Computed values

CaRh$_2$Si$_2$ (I4/mmm) / SCAN+rVV10 (remark: doubtful: it includes the strain energy of another functional's geometry) / formation enthalpy -1.07 eV per atom
MgLa$_2$Ga$_2$ (P4/mbm) / r2SCAN / DOS within ~0.4 eV of E$_F$ 1.001 states/eV per atom
MgSc$_2$Au$_2$ (P4/mbm) / PET-OMat-S (machine-learned potential) / V/N 20.8 Å3/atom
TaPt (Cmcm), (001) surface, 13.4 Å film / PBEsol / DOS within ~0.2 eV of E$_F$ 0.759 states/eV per atom
Ba2CaMoO6 (C2/m), F substituting for O (4-fold site), 1 in 18 / r2SCAN / unit-cell edge length a 10.30 Å / unit cell dimension b 5.945 Å / c lattice constant 5.926 Å / average distance from the dopant site to its nearest neighbor 2.236 Å / volume change per atom 0.578 %
ScZr$_9$In$_2$ (P4/mmm), Sn dopant on an In site, substitution level 1/4 / HSE06 / ΔE$_{sub}$ -0.55 eV
ZnAs$_2$F$_{12}$ (P$\bar{1}$), Cl dopant on a F site (site 6 of 6), substitution level 1/36 / rVV10 / ΔE$_{sub}$ 2.01 eV
Co4Ni (C2/m), (100) surface, 7.1 Å film / PBEsol+DMFT / largest screened d-shell local moment in the paramagnetic phase 1.397 μB / largest instantaneous d-shell magnetic moment 1.803 μB / ratio of the quasiparticle effective mass to the band mass 2.913
(0 0 1) yttrium nickelate surface (Pnma), t$_{film}$ = 7.7 Å / LDA / total magnetic moment per atom 0.18 Bohr magnetons per atom
Pt$_2$ZnGa$_2$ (P4/mbm) / r2SCAN / unit-cell edge length a 6.959 Å / c lattice constant 3.224 Å / mass density 12.65 g/cm3 / mean distance to the closest neighbouring atom 2.563 Å / shortest interatomic contact 2.545 Å
NaLiSn$_2$Br$_6$ (R3), Ga dopant on a Sn site (site 1 of 2), substitution level 1/6 / r2SCAN+D3(BJ)-ATM / total spin moment m$_s$ of the cell 1 μB / largest local spin magnetic moment μ$_{spin}$ 0.361 μB
MnPtNi$_4$ (P2/m) / rev-vdW-DF2 / total magnetic moment per atom 1.01 Bohr magnetons per atom